Simulation summary

bond-breaking step IrH(PF3)4* → Ir(PF3)4* + hydrogen adatom on iridium (111) with a preadsorbed CO density of 5.6 nm⁻², 1.61 nm² of surface per periodic cell by harmonic transition-state theory on rev-vdW-DF2 (remark: this method missed its lab check on clean surfaces' barriers; the barrier may be too high, as the path starts above the reactants' lowest state; may be too fast, as any rise to the separated fragments isn't counted) -> log10 of the reactive sticking coefficient at 300 °C, neglecting site blocking by the layer -11.7
the reaction HCOOH* → HCO* + OH* on Ru(0001) precovered with 5.9 O per nm², 1.02 nm² cell by harmonic transition-state theory on r2SCAN+rVV10//rev-vdW-DF2 (remark: the same calculation in rev-vdW-DF2 missed its lab check on clean surfaces' barriers; the barrier may be too high, as the path starts above the reactants' lowest state; any barrier to entering the layer is left out) -> log10 of the reactive sticking coefficient at 300 °C, neglecting site blocking by the layer -1.8
bond-breaking step CH3OH* → CH3O* + hydrogen adatom on molybdenum (110) with a preadsorbed CH2CHCHCH2 density of 1.8 nm⁻², 1.12 nm² of surface per periodic cell by harmonic transition-state theory on rev-vdW-DF2 (remark: this method missed its lab check on clean surfaces' barriers; the layer has a lower arrangement that the search missed; any barrier to entering the layer is left out) -> log10 of the reactive sticking coefficient at 300 °C, neglecting site blocking by the layer 0.0
the reaction NH3* → NH2* + H* on Rh(111) precovered with 3.0 PF3 per nm², 1.01 nm² cell by harmonic transition-state theory on RPBE//rev-vdW-DF2 (remark: any barrier to entering the layer is left out) -> log10 of the reactive sticking coefficient at 300 °C, neglecting site blocking by the layer -10.4
WO2Cl2* → WO2Cl* + Cl* step on Si-terminated t-WSi2(112) at a CH3 precoverage of 4.8 nm⁻², 1.24 nm² of surface per periodic cell by harmonic transition-state theory on r2SCAN+rVV10//rev-vdW-DF2 (remark: the same calculation in rev-vdW-DF2 missed its lab check on clean surfaces' barriers; the barrier may be far too high, as the path may not begin at the reactant's lowest pose; the saddle has no imaginary mode on a rigid slab; the surface itself rearranges; the layer rearranges into a higher form than its reference, and a lower one may exist; may be too fast, as any rise to the separated fragments isn't counted) -> log10 of the reactive sticking coefficient at 300 °C, neglecting site blocking by the layer -5.7
Al(CH3)2Cl* → Al(CH3)Cl* + CH3* on the Al/Ir-terminated IrAl(110) surface with 3.9 preadsorbed Al atoms/nm², 1.02 nm² of surface per periodic cell by harmonic transition-state theory on rev-vdW-DF2 (remark: this method missed its lab check on clean surfaces' barriers; the saddle is mainly another motion than the bond's breaking; may be too fast, as any rise to the separated fragments isn't counted; further bonds break past the saddle) -> base-10 logarithm of the reactive sticking coefficient at 300 °C 0.0
the reaction Si3H8* → SiH3SiHSiH3* + H* on Si-terminated NbSi2(10-12) precovered with 16.3 F per nm², 1.53 nm² cell by harmonic transition-state theory on r2SCAN+rVV10//rev-vdW-DF2 (remark: the same calculation in rev-vdW-DF2 missed its lab check on clean surfaces' barriers; the layer has a lower arrangement that the search missed; the surface itself rearranges; counts from the reactant's rearranged layer; may include a further rebuilding of the surface) -> log10 of the reactive sticking coefficient at 300 °C, neglecting site blocking by the layer -10.4
elementary step Co(CH2CHCH2)(CO)3* → Co(CO)3* + CH2CHCH2* over the Si termination of CoSi2(111) in the presence of preadsorbed hydrogen (8.1 atoms/nm²), 1.49 nm² of surface per periodic cell by harmonic transition-state theory on r2SCAN+rVV10//rev-vdW-DF2 (remark: the same calculation in rev-vdW-DF2 missed its lab check on clean surfaces' barriers; the layer has a lower arrangement that the search missed; a lower path may have been missed; any barrier to entering the layer is left out; may be too fast, as any rise to the separated fragments isn't counted) -> log10 of the reactive sticking coefficient at 300 °C, neglecting site blocking by the layer -0.3
reaction Ni(CO)4* → Ni(CO)3* + CO* on the Al/Ni termination of NiAl(110) precovered by CH3 at 5.3 per nm², 0.94 nm² of surface per periodic cell by harmonic transition-state theory on rev-vdW-DF2 (remark: this method missed its lab check on clean surfaces' barriers; any barrier to entering the layer is left out; may be too fast, as any rise to the separated fragments isn't counted) -> log10 of the reactive sticking coefficient at 300 °C, neglecting site blocking by the layer 0.0
SiH2I2* → SiHI2* + H* on Cl-precovered Co/Si-terminated CoSi(100) (8.5 Cl/nm²), 1.17 nm² of surface per periodic cell by harmonic transition-state theory on r2SCAN+rVV10//rev-vdW-DF2 (remark: the same calculation in rev-vdW-DF2 missed its lab check on clean surfaces' barriers; the layer rearranges into a higher form than its reference, and a lower one may exist; the slab's lower magnetic state isn't used) -> log10 of the reactive sticking coefficient at 300 °C, neglecting site blocking by the layer -14.8
reaction Si2H6* → SiH3SiH2* + H* on Si-terminated PtSi(011) (axes b < a < c) precovered with 4.4 PF3 per nm², 1.58 nm² of surface per periodic cell by harmonic transition-state theory on r2SCAN+rVV10//rev-vdW-DF2 (remark: the same calculation in rev-vdW-DF2 missed its lab check on clean surfaces' barriers; the layer has a lower arrangement that the search missed; the barrier may be too high, as the path starts above the reactants' lowest state; counts from the reactant's rearranged layer; the top may be too high, as its layer is in a higher form than the reactant's; the search may have missed a lower arrangement of the layer) -> log10 of the reactive sticking coefficient at 300 °C, neglecting site blocking by the layer -12.3
SiH3N(CH3)2* → SiH2N(CH3)2* + H* step on RhSi(011) with Si termination, MnP prototype, axes b < a < c, and 10.1 F per nm² preadsorbed, 1.58 nm² of surface per periodic cell by harmonic transition-state theory on RPBE//rev-vdW-DF2 (remark: the layer has a lower arrangement that the search missed; the surface itself rearranges; counts from the reactant's rearranged layer; may include a further rebuilding of the surface; any barrier to entering the layer is left out; may be too fast, as any rise to the separated fragments isn't counted) -> log10 of the reactive sticking coefficient at 300 °C, neglecting site blocking by the layer -8.4
dissociation of adsorbed TaBr5 into adsorbed TaBr4 and Br on the Cl-covered, Si-terminated TaSi2(10-12) surface (7.9 Cl nm⁻²), 1.53 nm² of surface per periodic cell by harmonic transition-state theory on RPBE//rev-vdW-DF2 (remark: the surface itself rearranges; counts from the reactant's rearranged layer; the top may be too high, as its layer is in a higher form than the reactant's; may include a further rebuilding of the surface; may be too fast, as any rise to the separated fragments isn't counted) -> log10 of the reactive sticking coefficient at 300 °C, neglecting site blocking by the layer -20.2
reaction Ni(CH2CHCH2)(Cp)* → Ni(CH2CHCH2)* + (Cp)* on Ni-terminated δ-Ni2Si(100) (axes b < a < c) precovered with 7.6 H per nm², 1.05 nm² of surface per periodic cell by harmonic transition-state theory on r2SCAN+rVV10//rev-vdW-DF2 (remark: the same calculation in rev-vdW-DF2 missed its lab check on clean surfaces' barriers; the layer rearranges into a higher form than its reference, and a lower one may exist; may be too fast, as any rise to the separated fragments isn't counted) -> log10 of the reactive sticking coefficient at 300 °C, neglecting site blocking by the layer 0.0